First-principles data

compound	symmetry	method	m_h* (harmonic average over directions) [mₑ]
Li3AgCl4	R3m	r²SCAN	2.636
Ba2SeH2	P-3m1	WC	0.644